{"formula": "InGa5N6", "sg": "P3m1", "xc": "r2SCAN", "cell volume per atom [Å³ per atom]": 12.0}
{"formula": "Ni5Pd4", "sg": "I4/mmm", "case": "(110) facet", "xc": "r2SCAN", "work function [eV]": 4.82}
{"formula": "KBi5Nb4O18", "sg": "Cm", "xc": "r2SCAN", "calculated density [g/cm³]": 7.42, "energy above the convex hull of competing phases [meV/atom]": 3, "cohesion energy [eV atom⁻¹]": 5.39}
{"formula": "Gd2NiP2", "sg": "P63/mmc", "xc": "r2SCAN", "remark": "the magnetic order is undecided", "largest local moment [Bohr magnetons]": 7.02, "magnetization [T]": 1.69, "magnitude of the spin polarization at the Fermi level [%]": 40, "energy of the lowest non-ferromagnetic order relative to the ferromagnetic state [meV per magnetic atom]": 1}